Simulation summary

crystal  symmetry  system  method  ionization potential [eV]
LuHOSe  P21/m  (100) surface, 15.2 Å film  PBEsol  5.12